Calculated properties

Q: What does AM05 give for alpha-quartz SiO2 (+1% uniaxial strain along [0001])?
A: The E_strained − E_unstrained is 0.410 meV atom⁻¹ and the uniaxial tensile stress (negative in compression) is 1.073 GPa.

Q: What does SevenNet-l3i5 (machine-learned potential) give for AsTe (Fm-3m, #225) (+1% biaxial strain in the (001) plane)?
A: The E_strained − E_unstrained is 2.661 meV atom⁻¹ and the mean in-plane stress σ∥ (positive = tensile) is 1.612 GPa.

Q: What does r²SCAN give for CaCu5 (P6/mmm) (+1% biaxial strain in the (0001) plane) (remark: doubtful)?
A: The E_strained − E_unstrained is 0.672 meV atom⁻¹.

Task: estimate the GFN1-xTB (tight binding) result for ordered Si0.5Sn0.5 (Cm, #8) (-1% uniaxial strain along [010]).
Answer: E_strained − E_unstrained 0.716 meV atom⁻¹ and uniaxial tensile stress (negative in compression) -0.673 GPa

Task: estimate the MACE-MPA-0 (machine-learned potential) result for MnCoP (Pnma) (-2.25% biaxial strain in the (001) plane).
Answer: E_strained − E_unstrained 10.19 meV atom⁻¹ and mean in-plane stress σ∥ (positive = tensile) -6.592 GPa

Task: estimate the PET-OMat-S (machine-learned potential) result for WTiO4 (Cmmm, #65) (+1.12% shear strain between [100] and [010]) (remark: doubtful: it relaxed to a cell whose proportions differ from the given one's by over 8%).
Answer: E_strained − E_unstrained 0.182 meV atom⁻¹ and tangential stress 0.451 GPa

Task: estimate the PET-OMAD-S (machine-learned potential) result for hcp Fe (P63/mmc) (+1.5% uniaxial strain along [11-20]).
Answer: E_strained − E_unstrained 2.973 meV atom⁻¹ and uniaxial tensile stress (negative in compression) 6.386 GPa

Q: What does GFN1-xTB (tight binding) give for ordered AlP0.5As0.5 (R3m, #160) (-1.5% uniaxial strain along [0001])?
A: The E_strained − E_unstrained is 1.692 meV atom⁻¹ and the uniaxial tensile stress (negative in compression) is -1.681 GPa.

Q: What does PET-MAD-S 1.6 (machine-learned potential) give for brookite TiO2 (Pbca, #61) (+0.8% biaxial strain in the (010) plane)?
A: The E_strained − E_unstrained is 1.094 meV atom⁻¹ and the mean in-plane stress σ∥ (positive = tensile) is 2.041 GPa.

Task: estimate the PET-OMat-S (machine-learned potential) result for FeCoNi2 (Pmm2, #25) (-3% biaxial strain in the (001) plane).
Answer: E_strained − E_unstrained 15.96 meV atom⁻¹ and mean in-plane stress σ∥ (positive = tensile) -8.248 GPa

Q: What does PBE give for ordered Sn0.4Ge0.6Te (C2/m, #12) (+1.2% shear strain between [100] and [010])?
A: The E_strained − E_unstrained is 0.739 meV atom⁻¹ and the tangential stress is 0.697 GPa.

Q: What does PET-OMat-S (machine-learned potential) give for ScV2N2Br (P-6m2) (+4.5% uniaxial strain along [1-100], other dimensions held)?
A: The E_strained − E_unstrained is 17.84 meV atom⁻¹ and the uniaxial tensile stress (negative in compression) is 8.829 GPa.